Computed values

crystal & symmetry & system & method & remark & result & measured \\
\hline
hexagonal YScO3 (yttrium scandate) & #185 & Cl dopant on an O site, direct coordinates 0.36 0 0.44, Wyckoff symbol 6c & hybrid DFT (HSE06) & further charges may be stable & transition level above valence band (+1/0) 4.45 eV; transition level below conduction band (+1/0) 0.42 eV & - \\
monoclinic HfO2 & P21/c & Ba on Hf's site next to La on Hf's site & PBE0 & the host may rearrange around Ba_Hf–La_Hf(-1) & transition level above valence band (-1/-3) 2.13 eV & - \\
orthorhombic BaB2Se4 & #66 & Si dopant on a B site & r²SCAN+rVV10 with HSE06 band edges & further charges may be stable & transition level above valence band (+1/-1) 2.21 eV; transition level below conduction band (+1/-1) 0.33 eV & - \\
orthorhombic Sc2Te3 (scandium(III) telluride) & #70 & Zn dopant on a Sc site, Wyckoff site 16g, x = 0.12, y = 0.12, z = 0.04 & hybrid DFT (HSE06) & - & transition level above valence band (0/-1) 0.00 eV; transition level below conduction band (0/-1) 0.61 eV & - \\
triclinic C17H10AgF5N4O2 & #2 & N vacancy & hybrid DFT (HSE06) & - & transition level above valence band (+1/0) 0.19 eV; transition level below conduction band (+1/0) 2.64 eV; transition level above valence band (0/-1) 1.81 eV; transition level below conduction band (0/-1) 1.02 eV & - \\
C & Fd-3m & O on C's site & hybrid DFT (HSE06) & - & transition level above valence band (-1/-2) 5.18 eV; transition level below conduction band (-1/-2) 0.12 eV & - \\
orthorhombic YMgInS4 & #74 & Zr dopant on an Y site & r²SCAN with HSE06 band edges & further charges may be stable & transition level above valence band (+1/0) 1.70 eV; transition level below conduction band (+1/0) 0.02 eV & - \\
antiperovskite Sr3SnO & - & La dopant on a Sr site & hybrid DFT (HSE06) & - & transition level above valence band (+1/0) 0.16 eV; transition level below conduction band (+1/0) 0.00 eV & - \\
cubic Mg6SnO8 & #225 & Al dopant on a Mg site & hybrid DFT (HSE06) & further charges may be stable; The perfect crystal gains by a distortion that a defect or a carrier set off in another calculation, so it is probably unstable at 0 K, and these numbers are for the undistorted form & transition level above valence band (+1/0) 5.52 eV; transition level below conduction band (+1/0) 0.05 eV & - \\
monoclinic Ca6Bi2AsP & #14 & O dopant on a P site & DD-RSH-CAM & - & transition level above valence band (+1/0) 1.49 eV; transition level below conduction band (+1/0) 0.00 eV & - \\
orthorhombic ZnMoTeO6 & #18 & Te antisite on the Mo site & hybrid DFT (HSE06) & - & transition level above valence band (+2/0) 0.96 eV; transition level below conduction band (+2/0) 3.17 eV; transition level above valence band (0/-2) 2.76 eV; transition level below conduction band (0/-2) 1.37 eV & - \\
α-quartz silicon dioxide & #154 & complex of a Hf dopant on a Si site and a Si vacancy & DFT (r2SCAN) & the host may rearrange around Hf_Si–v_Si(-1); Hf_Si–v_Si can rearrange into a lower defect & transition level above valence band (0/-1) 1.54 eV & - \\
monoclinic Ba3In2P4 & #15 & P vacancy, 8f site at (0.16, 0.09, 0.57) & hybrid DFT (HSE06) & further charges may be stable & transition level above valence band (+3/+1) 0.12 eV; transition level below conduction band (+3/+1) 1.70 eV; transition level above valence band (+1/0) 1.05 eV; transition level below conduction band (+1/0) 0.77 eV; transition level above valence band (0/-1) 1.09 eV; transition level below conduction band (0/-1) 0.73 eV & - \\
Ba3As14 & P21/c & C on As's site, site 4e at 0.29 0.5 0.19 & hybrid DFT (HSE06) & - & transition level above valence band (+3/+1) 0.17 eV; transition level below conduction band (+3/+1) 1.59 eV; transition level above valence band (+1/-1) 0.66 eV; transition level below conduction band (+1/-1) 1.09 eV & - \\
triclinic RuMo2Se4 & #2 & Cl dopant on a Se site, on the 2i (0.28, 0.79, 0.78) site & DD-RSH-CAM & - & transition level above valence band (+1/0) 0.87 eV; transition level below conduction band (+1/0) 0.03 eV & - \\
m-zirconium dioxide & - & complex of a Mg dopant on a Zr site and a Ti dopant on a Zr site & hybrid DFT (HSE06) & the host may rearrange around Mg_Zr–Ti_Zr(+2); the host may rearrange around Mg_Zr–Ti_Zr(+1) & transition level above valence band (+2/+1) 0.26 eV; transition level below conduction band (+2/+1) 4.95 eV & - \\
zincblende zinc sulphide & - & Cu dopant on a Zn site & hybrid DFT (HSE06) & further charges may be stable & transition level above valence band (0/-1) 1.07 eV; transition level below conduction band (0/-1) 2.31 eV & ZnS (zinc blende, F-43m): defect level above the valence band 1.2 eV (for Cu, acceptor) \\
β-Ga2O3 & C2/m & Cl on O's site next to Zr on Ga's site & DFT (r2SCAN) & the host may rearrange around Cl_O–Zr_Ga(0); at or just beyond a band edge in HSE06 & transition level above valence band (+2/0) 3.58 eV & - \\
orthorhombic LiCl·H2O & #63 & F dopant on an O site & hybrid DFT (HSE06) & - & transition level above valence band (+1/-1) 3.31 eV; transition level below conduction band (+1/-1) 3.63 eV & - \\
ferroelectric LiTaO3 & R3c & Zr on Li's site & DD-RSH-CAM & further charges may be stable & transition level above valence band (+3/+1) 5.63 eV; transition level below conduction band (+3/+1) 1.06 eV & - \\
monoclinic InGaZnO4 (IGZO) & #10 & complex of a Sn dopant on an In site and F in an interstitial position, atomically ordered alloy & hybrid DFT (HSE06) & Sn_In–F_i(+2) can rearrange into a lower defect; Sn_In–F_i(+1) is lower with its parts further apart; the host may rearrange around Sn_In–F_i(+1); Sn_In–F_i can rearrange into a lower defect & transition level above valence band (+2/+1) 0.05 eV; transition level below conduction band (+2/+1) 2.93 eV & - \\
theta-aluminum oxide & #12 & O vacancy & PBE0 & - & transition level above valence band (+2/0) 3.69 eV; transition level above valence band (0/-1) 6.91 eV & - \\
orthorhombic Sr2CaP2 & #72 & Ca vacancy & hybrid DFT (HSE06) & further charges may be stable & transition level above valence band (+4/+2) 0.11 eV; transition level below conduction band (+4/+2) 1.85 eV; transition level above valence band (+2/0) 0.44 eV; transition level below conduction band (+2/0) 1.53 eV; transition level above valence band (0/-2) 0.65 eV; transition level below conduction band (0/-2) 1.31 eV & - \\
triclinic Ba3SrSb2O9 & #2 & F dopant on an O site, on the 2i (0.42, 0.26, 0.57) site & hybrid DFT (HSE06) & - & transition level above valence band (+1/-1) 3.49 eV; transition level below conduction band (+1/-1) 1.64 eV & - \\